Simulation summary

[ωB97M-V//r2SCAN+rVV10] β-ZrF4(100), reaction Zr* + 4 F* + 2 PEt3(g) → Zr vacancy + ZrF4(PEt3)2(g) at a top Zr atom (originally bonded to 6 F), 1.54 nm² cell (remark: not checked against measurements): overall reaction energy per atom removed = 1.70 eV
[r2SCAN+rVV10] amorphous InGaZnO4 with 6.9 OH/nm², gain peak (mostly the O-H stretch of weakly hydrogen-bonded OH bonded to Ga and W) in the infrared difference spectrum (after less before, reacting groups only, field normal to the surface, 20 cm-1 line width) of the step O-WF5* + H2O → O-WF4(OH)* + HF (earlier: WF6 binds at O-H and loses F as HF), 1.2 nm² surface cell (remark: not checked against measurements; one small patch, and a learned potential made the glass; the product may have lower forms): height-matched single-line IR intensity gained per simulation cell = 42 km/mol
[PBE0-D3(BJ)/SMD//B3LYP-D4] Si-C bond cleavage of the SiF3-CH2OH cluster by molecular HF in aqueous solution (pristine or plasma-exposed low-k film model), associative pathway, 3 additional explicit waters, etchant concentration 1 mol/L (remark: this method missed its lab check): Gibbs energy change ΔG for forming the prereaction complex from the separated reactants at 25 °C = 20.3 kJ mol⁻¹, first transition-state Gibbs energy referenced to infinitely separated reactants (silicon–fluorine bond formation and 2 hydrogen transfers, 25 °C) = 30.0 kJ mol⁻¹, relative Gibbs energy of the intermediate adduct (25 °C, separated reactants taken as zero) = -3.7 kJ mol⁻¹, Gibbs energy of the second transition state relative to the separated reactants (Si-O forms, Si-C breaks and 3 H transfers, 25 °C) = 117.0 kJ/mol, Gibbs free energy of the product complex relative to the separated reactants at 25 °C = -104.9 kJ mol⁻¹
[HISS] bixbyite In2O3 (space group Ia-3), Au on In's site, on the In site with 6 O neighbours at a mean 2.18 Å, net spin 1 μB at charge +1 and 0 μB at charge 0, in a metastable form at charge 0 (remark: one charge is never the lowest (negative U)): mass-weighted atomic displacement between the relaxed +1 and 0 charge states = 2.99 amu^½ Å, peak atomic displacement for the +1/0 charge-state pair = 0.38 angstrom
[r2SCAN+rVV10] (101)-oriented alpha-cristobalite SiO2 with 4.9 Q3 Si-OH surface sites per nm², band of the symmetric C-H stretch of CH3 bonded to C (mixed with the symmetric C-H stretch of CH2 bonded to C and N; 2 modes per cell) at the reacting site after the step O-SiMe3* + SiH2(NEt2)2 → O-SiH2(NEt2)* + SiMe3(NEt2) (earlier: SiMe3(NMe2) binds at O-H and loses NMe2 as HNMe2), 1.6 nm² surface cell (remark: such values missed their lab check in r2SCAN+rVV10; the product may have lower forms): intensity-weighted band center in the harmonic approximation = 3019 cm⁻¹, Morse estimate of the anharmonic vibrational wave number = 2889 cm⁻¹, ω_harm (D in place of H) = 2170 cm⁻¹
[PBEsol on HSE06 geometries] cubic diamond (C), Ag_C defect, charge +2, spin 1/2, about C3v symmetry, nucleus: Ag with 12 C at 1.89 to 2.56 Å, part of the defect, 1.89 Å from the atom with the most spin (remark: transition-metal guests' couplings missed their lab check; the orbital term is left out, and may be large): axial component b of the ¹⁰⁷Ag hyperfine tensor (A∥ = A_iso + 2b) = -33.9 MHz
[TASK on r2SCAN geometries] BAs (space group F-43m) doped with O to 2.3×10²¹ cm⁻³ (6.25% substitution of As), host at its undoped r2SCAN lattice constants, regularly spaced neutral dopants with local mm2 symmetry, without spin-orbit effects (remark: not checked against measurements; one dopant per cell can't show mixed charge states): no. of free carriers per dopant (host conduction or valence band) = 0.00
[RPBE//rev-vdW-DF2] CH3NH2* → CH2NH2* + H* step on a η2-CuAl(001) slab with Al/Cu termination, Miller indices referred to axes b < c < a (remark: not checked against measurements): reaction energy with each species adsorbed separately = 0.04 eV
[harmonic transition-state theory on RPBE//rev-vdW-DF2] SiH3N(CH3)2(ads) → SiH2N(CH3)2(ads) + H(ads) on MoSi2(112) (tetragonal, Si termination, Br precoverage 6.5 nm⁻²), supercell area of 1.24 nm² (remark: the surface itself rearranges; the layer rearranges into a higher form than its reference, and a lower one may exist; the layer has a lower arrangement that the search missed; may be too fast, as any rise to the separated fragments isn't counted; the reactant is unbound in this method, so this means little): log₁₀ of the forward rate constant kf (s⁻¹) at 200 °C = 11.0, log₁₀ of the forward rate constant kf (s⁻¹) at 300 °C = 11.6, log₁₀ of the forward rate constant kf (s⁻¹) at 400 °C = 12.0
[r2SCAN on r2SCAN+rVV10 geometries] free-standing 4-cation-layer (10-10) slab of hexagonal P-3m1 La2O3, Miller indices referred to a 3.9 × 3.9 × 6.1 Å cell, 2×1 surface cell, 2 HF adsorbed per 48 Å² cell on each surface (remark: not checked against measurements): surface energy (mean of both faces, relative to the crystal and free HF at 0 K) = -0.56 J/m2, film energy relative to the bulk hexagonal (P-3m1) phase and free HF molecules at 0 K = -208.2 meV per cation
[PBEsol + non-self-consistent spin-orbit coupling on rescaled r2SCAN geometries] tetragonal Pt2Si (space group I4/mmm), suspended (001)-oriented film, 1.89 nm in thickness,, 13 atomic layers, symmetric Si termination: density of states at the Fermi level = 0.435 states/(eV atom)
[HISS] C on Ga's site with added H near the interface of SiO2 on the polar faces of GaN, 3.7 Å deep in GaN, interface 1, Ga-face (0001) GaN/SiO2 (remark: one site in one model; shallow levels aren't counted; the passivant doesn't stay bonded at the defect): lowest-energy charge state with the Fermi level at the GaN valence band edge = 2 e, stable charge state at the CBM of GaN = 0.00 e
[r2SCAN+rVV10] Si0.5Ge0.5(100) in which the dimer Si carries OH and the dimer Ge carries H, alternating sides along the row, band of the bend of OH bonded to Si (mixed with the Si-O stretch of OH bonded to Si; motion of the slab's own bonds; one mode per cell) at the reacting site before the step O-H* + Hf(NMe2)4 → O-Hf(NMe2)3* + HNMe2, 1.2 nm² surface cell (remark: one random arrangement of the alloy): harm. freq. = 892 cm⁻¹
[r2SCAN meta-GGA] wurtzite GaN, Ta_i defect, total magnetic moment 1 μB for q = +4 and 0 μB for q = +3, metastable configuration at q = +4 (remark: the same atoms are lower as another defect; an unsure charge correction; such values missed their lab check): lattice relaxation energy in charge state +4, starting from the relaxed structure of charge state +3 = 0.65 eV, Huang–Rhys factor S for relaxation in charge state +4 from the geometry of charge state +3 = 21, effective mode energy in charge state +4, one-dimensional +4/+3 configuration coordinate = 26 meV, lattice relaxation energy in charge state +3, starting from the relaxed structure of charge state +4 = 0.70 eV, Huang–Rhys factor S for relaxation in charge state +3 from the geometry of charge state +4 = 22, effective mode energy in charge state +3, one-dimensional +4/+3 configuration coordinate = 27 meV
[rev-vdW-DF2] the reaction Rh(acac)(cod)(g) + 3/4 (CH3)3CNH2(g) → Rh(s) + 15/4 CH3CHCH2(g) + 2 CH2CO(g) + 3/4 HCN(g), acac: acetylacetonate, cod: 1,5-cyclooctadiene (remark: this method missed its lab check, putting depositions too far uphill): electronic reaction energy ΔEr = 5.26 eV, reaction free energy at 200 °C with each gas at 1 bar = 0.36 eV, reaction free energy at 300 °C with each gas at 1 bar = -0.55 eV, reaction free energy at 400 °C with each gas at 1 bar = -1.45 eV
[PBEsol ΔSCF on r2SCAN+rVV10 geometries] OH-terminated m-HfO2(-111) (terminal OH: 2.3 nm⁻², bridging OH: 2.3 nm⁻²), Si atom (bonded to 2 H and 2 N, and to O of the surface) of intact adsorbed SiH2(NMe2)2, adsorbate coverage of 0.76 per nm² (remark: not checked against measurements; a bond of the surface opens): core-level Si 2p3/2 binding-energy shift (relative to Si bonded to 2 H and 2 N in gaseous SiH2(NMe2)2) = -0.27 eV
[HSE06 hybrid DFT] zinc-blende GaAs (space group F-43m), As on Ga's site next to a vacancy of Ga, charge 0, spin 1/2, about C1 symmetry, nucleus: As with 3 Ga at 2.42 to 2.45 Å, 3.66 Å from the atom with the most spin (remark: probably depends on the cell's size; rough, as it's sensitive to the k-mesh): quadrupole coupling constant e²qQ/h of ⁷⁵As = -41.5 MHz, electric field gradient asymmetry parameter = 0.25
[optB88-vdW on rev-vdW-DF2 geometries] bare Cu(110) substrate, ordered monolayer of the carboxylic acid C13H26O2 (R-COOH → RCOO* + ½ H2, R = dodecyl), grafting density 5.58 molecules/nm², 1 per simulation cell (remark: this kind of calculation missed its lab check; such changes were mostly too negative; noisy by about 0.05 eV; a thicker slab binds a little more weakly): Φ_coated − Φ_uncoated = -0.08 eV
[r2SCAN meta-GGA] wurtzite AlN (space group P6_3mc), Si_Al–Ca_Al pair, net charge 0 e: Al Bader charge (one atom, 4.8 Å from the defect center) = 2.40 e
[PBEsol on r2SCAN+rVV10 geometries] a (111) superlattice of perovskite SrZrO3 and BaZrO3, 2 and 2 cation planes in turn, stress-free, space group P-1, pseudocubic axes a ≤ b ≤ c (remark: this method missed its lab check): ion-clamped dielectric constant in the a direction = 4.80, relative permittivity at optical frequencies for E ∥ b = 4.82, ε∞ along c = 4.82
[DD-PBE0 on HSE06 geometries] hexagonal BN, Mg_B defect, q=0, S=1/2, approx. C1, expt. lattice: combined contribution of all boron atoms to the net spin magnetisation = 0.02 electrons, combined contribution of all magnesium atoms to the net spin magnetisation = 0.00 electrons, combined contribution of all nitrogen atoms to the net spin magnetisation = 0.98 electrons
[DFT-LDA] polar orthorhombic (Pca21) ZrO2 with Ga on 3.12% of the cation sites and V on 3.12% of the cation sites, stress-free, one quasi-random Zr30GaVO64 cell, single domain, axis 1 the long one and 3 along the polarization as counted from fluorite (remark: not checked against measurements): C11 = 350 GPa, C22 = 375 GPa, C33 = 371 GPa, C23 = 128 GPa, C13 = 115 GPa, C12 = 140 GPa
[rev-vdW-DF2] NH3 adsorbed on Al/Cu-terminated θ-CuAl2(101) (remark: this method missed its lab check on binding energies): Gibbs free energy change on adsorption (harmonic) at 200 °C and 10 Pa = 0.28 eV, Gibbs free energy change on adsorption (harmonic) at 300 °C and 10 Pa = 0.50 eV, Gibbs free energy change on adsorption (harmonic) at 400 °C and 10 Pa = 0.72 eV
[PBEsol on HSE06 geometries] rutile O2Ti (space group P4_2/mnm), Zn_Ti defect, charge -1, spin 1/2, about Cs symmetry, nucleus: Ti with 6 O at 1.92 to 2.03 Å, 4.52 Å from the atom with the most spin, mean of 2 alike (remark: this charge is never the stable one): ⁴⁷Ti Fermi contact term a_iso = -0.02 MHz, axial component of the ⁴⁷Ti hyperfine tensor, (A∥ − a_iso)/2 = -0.15 MHz, nuclear quadrupole coupling constant CQ of ⁴⁷Ti = -16.5 MHz, Voronoi spin population of the atom = -0.001 electrons